Compound, Space group, System, Method, Result
hafnium titanium sulfide Hf₅TiS₆, P6̄2m, +1% biaxial strain in the (0001) plane, HSE06, "density of states within about 0.4 eV of the Fermi level 0.086 states/eV per atom; energy relative to the unstrained cell 3.010 meV/atom; mean in-plane stress, positive in tension 2.851 GPa"
TaVSn, Imma, -, r2SCAN+D3(BJ), density of states within about 0.4 eV of the Fermi level 0.716 states/eV per atom
SrCo3AlGa, P63/mmc, -, r²SCAN, density of states within about 0.4 eV of the Fermi level 0.537 states/eV per atom; spin polarisation near the Fermi level -41.52 %; highest zone-centre vibration of the computed cell 371.1 cm⁻¹; largest spin moment on one atom 1.473 μB; energy of mixing from SrCo3Ga2 and SrCo3Al2 in the P6/mmm structure 2.906 meV/atom
Zr₂CN, P4mm, -, r²SCAN, density of states within about 0.4 eV of the Fermi level 0.243 states/eV per atom
ε-zirconium dihydride, -, -, LAK, density of states within about 0.4 eV of the Fermi level 0.215 states/eV per atom
W2ZrMoS8, P3m1, on the lattice of W2TiMoS8, rVV10, density of states within about 0.4 eV of the Fermi level 0.147 states/eV per atom
Ti10CdIn, C2/m, "-3% uniaxial strain along [100], other dimensions held", r²SCAN, "density of states within about 0.4 eV of the Fermi level 1.204 states/eV per atom; energy relative to the unstrained cell 7.407 meV/atom; uniaxial stress, positive in tension -4.467 GPa"
Ta-Nb-V-Mn compound Ta₂NbV₃Mn₆, Cmmm, +2% biaxial strain in the (010) plane, r2SCAN+SOC, density of states within about 0.4 eV of the Fermi level 0.374 states/eV per atom
V-W compound VW, P3̄m1, 3 + 3 superlattice, MN15-L, density of states within about 0.4 eV of the Fermi level 0.892 states/eV per atom
Ti-Nb-V-Co compound Ti₈NbVCo₂, I4/mmm, -, r²SCAN, density of states within about 0.4 eV of the Fermi level 1.468 states/eV per atom
magnesium scandium boride MgScB₄, Pmmm, 1 + 1 superlattice, LDA, density of states within about 0.4 eV of the Fermi level 0.200 states/eV per atom
NbTeS₄, C2/m, -, r2SCAN+D3(BJ), density of states within about 0.4 eV of the Fermi level 0.492 states/eV per atom; highest zone-centre vibration of the computed cell 322.0 cm⁻¹